Cd4BiTeSBr (I-4m2, #119), on the lattice of Ca4BiTeSBr / HSE06 / density of states within about 0.2 eV of the Fermi level 0.175 states/eV per atom
SrPdCu2 (R-3m, #166), on the lattice of SrAgCu2 / HSE06 (remark: doubtful) / density of states within about 0.2 eV of the Fermi level 0.303 states/eV per atom
TaCoNiCu (Pmmm) / PBEsol / density of states within about 0.2 eV of the Fermi level 1.334 states/eV per atom / mean Fermi velocity 1.884 10⁵ m/s / shear modulus (Hill average) 41.87 GPa / Young's modulus (Hill average) 118.4 GPa / Poisson's ratio (Hill average) 0.414 / longitudinal speed of sound in a polycrystal 4.811 km/s
V3S4Se2 (P3m1, #156) / LDA / density of states within about 0.2 eV of the Fermi level 0.766 states/eV per atom / spin polarisation near the Fermi level 6.64 % / largest spin moment on one atom 0.465 μB
Ti2Zn2NiCuAl2 (P-4m2, #115) / MS-PBEl / density of states within about 0.2 eV of the Fermi level 0.466 states/eV per atom
Ca3AlN3 (P4/mmm) / SG4 / density of states within about 0.2 eV of the Fermi level 0.398 states/eV per atom
TaPtSe3Te (Cm), -3.6% biaxial strain in the (100) plane, other dimensions held / vdW-DF-cx (remark: doubtful: the average over energy may be far from the value at the Fermi level itself, and can even change the other way) / density of states within about 0.2 eV of the Fermi level 0.551 states/eV per atom
AlSnS2 (R-3m, #166) / LDA / density of states within about 0.2 eV of the Fermi level 0.181 states/eV per atom / mean Fermi velocity 8.393 10⁵ m/s
Sc3InO (Pm-3m) / LDA / density of states within about 0.2 eV of the Fermi level 0.588 states/eV per atom / shear modulus (Hill average) 75.08 GPa / Young's modulus (Hill average) 185.9 GPa / elastic constant C11 215.8 GPa / elastic constant C12 69.55 GPa / elastic constant C44 76.41 GPa
Ti3NbN4 (I4/mmm, #139) / mBEEF / density of states within about 0.2 eV of the Fermi level 0.434 states/eV per atom
NaAgCdPbO4 (I-4, #82) / PBEsol / density of states within about 0.2 eV of the Fermi level 0.388 states/eV per atom
InGa2N2As (P3m1, #156), at 10 GPa / vdW-DF-cx / density of states within about 0.2 eV of the Fermi level 0.095 states/eV per atom
MoWGe2Si2 (Cmmm, #65) / HISS / density of states within about 0.2 eV of the Fermi level 0.051 states/eV per atom
HfWSi2C4 (P3m1, #156) / r2SCAN+SOC / density of states within about 0.2 eV of the Fermi level 0.293 states/eV per atom
Si7C (P-4m2), -2.4% biaxial strain in the (110) plane / LDA (VWN) / density of states within about 0.2 eV of the Fermi level 0.054 states/eV per atom
TiIr (Cmmm, #65), +0.75% biaxial strain in the (001) plane / PBEsol / density of states within about 0.2 eV of the Fermi level 0.777 states/eV per atom / mean Fermi velocity 3.674 10⁵ m/s / energy relative to the unstrained cell 2.285 meV/atom / mean in-plane stress, positive in tension 3.364 GPa
ZrAuCuAl (F-43m, #216) / r²SCAN / density of states within about 0.2 eV of the Fermi level 0.330 states/eV per atom / mean Fermi velocity 6.852 10⁵ m/s / Drude plasma energy (mean over directions) 5.254 eV / resistivity times mean free path, ρλ (mean over directions) 13.51 10⁻¹⁶ Ω m²
YTiPtPd (F-43m, #216), on the lattice of YScPtPd / vdW-DF2 / density of states within about 0.2 eV of the Fermi level 1.430 states/eV per atom / mean Fermi velocity 2.469 10⁵ m/s
BaAuSi3 (I4mm, #107) / PBEsol / density of states within about 0.2 eV of the Fermi level 0.242 states/eV per atom / Drude plasma energy (mean over directions) 4.958 eV / Drude plasma energy (in the basal plane) 5.804 eV / Drude plasma energy (along c) 2.526 eV / resistivity times mean free path, ρλ (mean over directions) 18.55 10⁻¹⁶ Ω m² / resistivity times mean free path, ρλ (in the basal plane) 13.81 10⁻¹⁶ Ω m²
Cr2Co (Fd-3m, #227), -0.5% biaxial strain in the (111) plane / r²SCAN (remark: doubtful: the average over energy may be far from the value at the Fermi level itself, and can even change the other way) / density of states within about 0.2 eV of the Fermi level 0.925 states/eV per atom
HfVC (Pmn2_1, #31) / PBEsol / density of states within about 0.2 eV of the Fermi level 0.703 states/eV per atom / shear modulus (Hill average) 95.91 GPa / Young's modulus (Hill average) 246.8 GPa / Drude plasma energy (mean over directions) 3.645 eV / resistivity times mean free path, ρλ (mean over directions) 11.65 10⁻¹⁶ Ω m² / Poisson's ratio (Hill average) 0.286
GeSi5C2 (P3m1, #156) / AM05 / density of states within about 0.2 eV of the Fermi level 0.260 states/eV per atom
HfPdAgCd (F-43m, #216) / r²SCAN / density of states within about 0.2 eV of the Fermi level 0.594 states/eV per atom / mean Fermi velocity 5.006 10⁵ m/s
InGeP (Cm) / PBEsol / density of states within about 0.2 eV of the Fermi level 0.441 states/eV per atom / mean Fermi velocity 10.02 10⁵ m/s